Formula & Symmetry & Case & Functional & Result \\
\hline
D022 NbPd3 & I4/mmm & Ru substituting for Pd (site 2 of 2), 1 in 27 & r2SCAN+rVV10 & mean density of states in a window of roughly ±0.4 eV centred on EF 0.490 states/eV per atom \\
ordered Hf0.5Ti0.5SSe & P2/m, monoclinic & two-dimensional structure, 1 layer & r2SCAN+D3(BJ) & cleavage energy 0.37 J m-2 \\
Zr5TiNbBi & Amm2 & - & DFT-r2SCAN & bulk modulus B 100 GPa \\
MoPt2 & Cmcm, orthorhombic & point defect W_Mo, 1 in 12 & PBEsol+DMFT & largest long-lived d-shell local moment in the paramagnetic state 0.123 μ_B; largest instantaneous d-shell moment m_inst 1.786 μ_B \\
WPt & Amm2, orthorhombic & point defect Pd_Pt (next to 4 Pt and 8 W), 1 in 18 & DFT-r2SCAN & substitution energy 0.56 eV \\
La5GaSe4 & I4/m, tetragonal & - & DFT-r2SCAN & mean density of states in a window of roughly ±0.4 eV centred on EF 0.437 states/eV per atom \\
RuRh7 & Fm-3m, cubic & point defect O_i⁰, 32-atom cell & DFT (LDA) & mean density of states in a window of roughly ±0.4 eV centred on EF 1.273 states/eV per atom \\
LaIrAl6 & P4/mmm, tetragonal & point defect Ir_La⁰, 32-atom cell & r2SCAN+SOC & mean density of states in a window of roughly ±0.4 eV centred on EF 0.415 states/eV per atom \\